{"compound": "single C dopant replacing a host atom 1.4 Å under the Mo(100) surface", "system": "off-site relaxation of C", "method": "r²SCAN+rVV10 on rescaled rev-vdW-DF2 geometries", "remark": "the same calculation in rev-vdW-DF2 missed its lab check on pure metals; metastable, as a structure with a displaced host atom lies lower", "substitution energy (C taken from gaseous CH4 minus 2 H2, Mo returned to solid Mo) [eV]": 2.32, "segregation energy (from the like site 4.6 Å deep, negative if this site is favored) [eV]": -1.84}
{"compound": "Cl substituting for one Ni atom at a depth of 3.8 Å in Si-terminated NiSi2(111)", "system": "off-site relaxation of Cl", "method": "BEEF-vdW on rescaled rev-vdW-DF2 geometries", "remark": "the same calculation in rev-vdW-DF2 missed its lab check on pure metals", "substitution energy (Cl taken from gaseous HCl minus ½ H2, Ni returned to ferromagnetic solid Ni) [eV]": 5.36}